Simulation summary

Formula & System & Functional & O height change z(5.24 fs) − z(0) [Å] & O height change z(11.57 fs) − z(0) [Å] & O height change z(20.23 fs) − z(0) [Å] & O height change z(29.6 fs) − z(0) [Å] & O height change z(44.1 fs) − z(0) [Å] & O height change z(60.89 fs) − z(0) [Å] \\
\hline
initially bare cubic TaN(100), then modified (N replaced by O: 7.8 per nm²) & recoil ejection of O from the surface, outermost O atom with 2 O-Ta bonds to the surface, 9.367 eV recoil along the outward surface normal, 0.77 nm² cell, 0 K, single trajectory & r2SCAN molecular dynamics & 0.54 & 1.06 & 1.58 & 2.02 & 2.53 & 3.01 \\